{"compound": "clean W(110) surface", "system": "reaction HfCp2Me2 → Hf(C5H5)2Me* + Me* (HfCp2Me2 = bis(cyclopentadienyl)dimethylhafnium) at a full inhibitor layer of aniline (bound by aniline → C6H6N* + ½ H2; 2.0 per nm²), less one molecule per cell,, 1.48 nm² surface unit cell, gas-phase pressure of 10 Pa", "method": "transition-state theory on r2SCAN+rVV10", "remark": "not checked against measurements; with estimated vibrations", "log₁₀ of the forward reaction rate per surface site (s⁻¹) at 250 °C, back reaction ignored": 4.1}
{"compound": "amorphous SiO2 with 4.1 OH per 100 Å² of surface", "system": "reaction O-H* + Mo(C6H6)2 → O-Mo(C6H6)(C6H6·H)* at a full inhibitor layer of (dimethylamino)trimethylsilane (bound by SiMe3(NMe2) + H* → SiC3H9* + C2H7N; 2.8 per nm²), less one molecule per cell,, 1.45 nm² surface unit cell, gas-phase pressure of 10 Pa", "method": "transition-state theory on rev-vdW-DF2//r2SCAN+rVV10", "remark": "not checked against measurements; a structure isn't fully relaxed; one patch of a glass that a learned potential made; the slab has a lower form; with estimated vibrations", "log₁₀ of the forward reaction rate per surface site (s⁻¹) at 250 °C, back reaction ignored": -15.4}
{"compound": "clean Mo(110) surface", "system": "reaction MoO2Cl2 → MoO2Cl* + Cl* at a full inhibitor layer of (dimethylamino)trimethylsilane (bound by SiMe3(NMe2) → SiC5H14N* + ½ H2; 2.0 per nm²), less one molecule per cell,, 1.54 nm² surface unit cell, gas-phase pressure of 10 Pa", "method": "transition-state theory on rev-vdW-DF2//r2SCAN+rVV10", "remark": "not checked against measurements; with estimated vibrations", "log₁₀ of the forward reaction rate per surface site (s⁻¹) at 400 °C, back reaction ignored": 4.2}
{"compound": "bare TiN(100)", "system": "reaction SiMe3(OMe) → SiMe3* + OMe* (SiMe3(OMe) = methoxytrimethylsilane), 1.16 nm² cell, gas at 10 Pa", "method": "transition-state theory on r2SCAN+rVV10", "remark": "this method missed its lab check on sticking probabilities; a higher saddle may lie on the way; no saddle was found; the path is probably at a poor site", "log₁₀ of the forward reaction rate per surface site (s⁻¹) at 250 °C, back reaction ignored": 4.3}
{"compound": "OH-terminated a-WO3 (4.1 OH/nm²) as a model for tungsten native oxide", "system": "reaction Hf(NMe2)4 → HfC8H24N4(H2)* (in which the surface's O-H bond parts, with what it took from the surface in brackets; Hf(NMe2)4 = tetrakis(dimethylamido)hafnium), 1.46 nm² surface unit cell, gas-phase pressure of 10 Pa", "method": "transition-state theory on r2SCAN+rVV10", "remark": "this method missed its lab check on sticking probabilities; no saddle was found; one patch of a glass that a learned potential made", "log₁₀ of the forward reaction rate per surface site (s⁻¹) at 250 °C, back reaction ignored": 4.1}
{"compound": "clean C54-TiSi2(001)", "system": "reaction Ru(tmm)(CO)3 → Ru(tmm)(CO)2* + CO* (Ru(tmm)(CO)3 = tricarbonyl(trimethylenemethane)ruthenium) at a full inhibitor layer of 3-hexyne (bound by hexyne → C6H9* + H*; 2.6 per nm²), less one molecule per cell,, 1.57 nm² surface unit cell, gas-phase pressure of 10 Pa", "method": "transition-state theory on rev-vdW-DF2//r2SCAN+rVV10", "remark": "not checked against measurements; the slab has a lower form; with estimated vibrations", "log₁₀ of the forward reaction rate per surface site (s⁻¹) at 250 °C, back reaction ignored": 4.2}
{"compound": "amorphous Al2O3 with 7.2 OH per nm²", "system": "reaction PhPO3H2 → PC6H6O3* + H* (PhPO3H2 = phenylphosphonic acid), 1.11 nm² cell, gas at 10 Pa", "method": "transition-state theory on HSE06-D3(BJ)//r2SCAN+rVV10", "remark": "r2SCAN+rVV10 missed its lab check on sticking probabilities; includes a surface proton's move; no saddle was found; one patch of a glass that a learned potential made; the slab has a lower form", "log₁₀ of the forward reaction rate per surface site (s⁻¹) at 250 °C, back reaction ignored": 4.3}
{"compound": "amorphous MoO3 with 4.1 OH per nm² (a model of molybdenum's native oxide)", "system": "reaction SiMe2(NMe2)2 → SiC6H18N2(H)* (in which the surface's O-H bond parts, with what it took from the surface in brackets; SiMe2(NMe2)2 = bis(dimethylamino)dimethylsilane), 1.46 nm² cell, gas at 10 Pa", "method": "transition-state theory on optB88-vdW//r2SCAN+rVV10", "remark": "r2SCAN+rVV10 missed its lab check on sticking probabilities; an electron probably moves on adsorption; no saddle was found; one patch of a glass that a learned potential made; the adsorbed molecule is an ion", "log₁₀ of the forward reaction rate per surface site (s⁻¹) at 250 °C, back reaction ignored": 4.3}
{"compound": "bare amorphous HfO2 surface", "system": "reaction BuSH → SBu* + H* (by S-H scission; BuSH = butanethiol), 1.19 nm² surface unit cell, gas-phase pressure of 10 Pa", "method": "transition-state theory on r2SCAN+rVV10", "remark": "this method missed its lab check on sticking probabilities; no saddle was found; one patch of a glass that a learned potential made", "log₁₀ of the forward reaction rate per surface site (s⁻¹) at 250 °C, back reaction ignored": 4.4}